Calculations on Be incorporated on the Ga sublattice complexed with a vacant O site in monoclinic Ga2O3 (charge 0, spin 1/2, on the Ga site with 4 O at a mean 1.84 Å and the O site with 3 Ga at a mean 1.91 Å, about Cs symmetry, nucleus: Ga with 4 O at 1.83 to 1.88 Å, 3.42 Å from the atom with the most spin) with PBEsol on HSE06 geometries (remark: this charge is never the stable one; the isotropic part lacks core polarization) yield a ⁶⁹Ga isotropic hyperfine coupling of 173 MHz and a dipolar hyperfine coupling T(⁶⁹Ga) (A∥ = A_iso + 2T) of 3.73 MHz.
With r2SCAN+rVV10, we obtain for polar Pca2₁ ZrO2 with cation-site fractions of 3.12% Ga and 3.12% V (zero stress, one Zr30GaVO64 special quasirandom structure (SQS)) a ⟨ε^S⟩, static relative permittivity of 28.3, a static dielectric constant for E ∥ a (long axis), clamped cell of 23.3, a clamped static relative permittivity along b of 29.9 and a low-frequency dielectric constant along [001], the polar axis, at constant strain of 31.8.
Calculations on a loss peak (mostly the N-H stretch of hydrogen-bonded NH bonded to two Si) in the infrared difference spectrum (after less before, reacting groups only, field normal to the surface, 20 cm-1 line width) of the step O-H* + SiMe3(NMe2) → O-SiMe3* + HNMe2 on β-Si3N4(0001) (OH: 6.0 nm⁻², NH: 6.0 nm⁻²) (computational cell 1.5 nm² in area) with r2SCAN+rVV10 (remark: not checked against measurements; the product may have lower forms) yield a decrease in IR intensity per cell (single-line equivalent, matched by peak height) of 10 km/mol.
Calculations on the recoil ejection of MoH from the surface of H/Mo(110) at a coverage of 21.5 atoms/nm² (MoH kicked as a unit along the outward surface normal, shared ligands included, bound by 10 Mo-Mo, 3 Mo-H and 1 H-Mo bonds, Mo 1.17 Å below the topmost atom, 0.84 nm² supercell, T = 0 K) with r2SCAN+rVV10 on r2SCAN geometries (remark: the same calculation in r2SCAN missed its lab check on differences between elements' cohesive energies) yield a single-point removal energy of neutral MoH with no geometry optimization of 9.49 eV.
Calculations on the reaction 5 TiCpCl3(g) + 24 SiH2Cl2(g) → Ti5Si3(s) + 5 CpH(g) + 21 SiHCl3(g) + 11 H2(g) with RPBE//rev-vdW-DF2 (remark: this method missed its lab check, putting depositions too far uphill) yield an electronic reaction energy ΔEr of 5.21 eV, a reaction free energy at 200 °C with each gas at 1 bar of 1.50 eV, a reaction free energy at 300 °C with each gas at 1 bar of 0.81 eV and a reaction free energy at 400 °C with each gas at 1 bar of 0.11 eV.
With HSE06 hybrid DFT, we obtain for Cr incorporated on the As sublattice in alpha-As2Se3 (4e Wyckoff site, 3 Se neighbours, mean distance 2.42 Å) (remark: this method missed its lab check on levels) a no-phonon line energy for hole trapping by the defect in charge state -1 of 1.25 eV, a Franck-Condon shift dFC for capture of a hole by a center of charge -1 of 0.34 eV, an average phonon energy for hole capture in charge state -1 of 20 meV, a lower bound on the electron–phonon coupling strength (Huang–Rhys S) for hole capture at defect charge -1 of 16.5, a classical NMP hole-capture barrier (initial charge state -1) of 0.63 eV and a luminescence band maximum for radiative capture of a hole by the defect with charge -1 of 0.92 eV.
Calculations on α-Ga2O3 (R-3c) with 1.56 % of the Ga atoms substituted by Ge, i.e. 6.5×10²⁰ Ge per cm³ (without spin-orbit coupling, periodic arrangement of neutral dopant atoms, undoped bulk r2SCAN cell dimensions) with TASK on r2SCAN geometries (remark: the same calculation in HSE06 missed its lab check) yield an electron optical mass parallel to c for the rigid-band host at equal carrier concentration of 0.401 mₑ and a conductivity effective mass perpendicular to c (pristine host, rigid-band model, same electron density) of 0.382 mₑ.
Calculations on an ordered monolayer of the amine C4H11N (R-NH2 → RNH2*, R = butyl) on bare Re(0001) with r2SCAN+rVV10 on rev-vdW-DF2 geometries (remark: not checked against measurements; a small difference, which magnifies errors) yield an energy change per molecule added on taking the packing density from 3.81 to 4.36 per nm² (negative if energy is released) of -0.4 eV and an energy change per molecule added on taking the packing density from 4.36 to 5.08 per nm² (negative if energy is released) of -1.0 eV.
Calculations on a Ga atom (bonded to 5 O at 1.84 to 2.20 Å) in amorphous ternary oxide containing indium and gallium in a mole ratio of 1 to 2 (pristine structure from quench run 4) with LAK on r2SCAN geometries (remark: such values missed their lab check; a learned potential made the glass) yield a ⁷¹Ga C_Q of 18.0 MHz.
Calculations on the ligand transfer F* + BCl3 → Cl* + BFCl2, which hands Cl to a top In atom (originally bonded to 6 F; already with 2 Cl in place of as many F) on InF3(01-12) (periodic surface cell, 1.17 nm² in area) with rev-vdW-DF2//r2SCAN+rVV10 (remark: not checked against measurements; other bonds change too; the product has a lower form) yield a reaction energy ΔE = E(separated products) − E(separated reactants) of -0.06 eV and a product desorption energy of 1.03 eV.
With LAK on r2SCAN geometries, we obtain for an O atom (bonded to 2 Ga and 1 Zn; 2.40 Å from the defect) at an O vacancy holding one H (charge -1; as H on metal; the missing O was bonded to 3 Ga and 1 Zn; nearest metals Ga at 1.6 Å, Ga at 1.7 Å, Ga at 2.3 Å, Zn at 2.6 Å and Ga at 3.4 Å) in amorphous Ga-Zn oxide (Ga:Zn = 5:1) (remark: such values missed their lab check; a learned potential made the glass; metals trap two of the electrons) a ¹⁷O C_Q of 4.46 MHz.
With r2SCAN on r2SCAN+rVV10 geometries, we obtain for one H2O molecule in BSG oxide with a 4:15 B-to-Si atomic ratio (simulation cell Si30B8O72) (at one cell's bottleneck, in a ring of 8 Si, 2 B and 10 O atoms, centred 2.21 Å from the nearest atom of the undisturbed glass, closest contact H to O 1.86 Å) (remark: not checked against measurements; the glass is a bond-switching model; a lower path may be missing) an energy barrier for permeation from the gas phase to the highest saddle point on the most favourable path through the glass of 0.62 eV and an energy barrier for diffusion along the easiest path through the glass (highest point minus lowest-energy site) of 1.03 eV.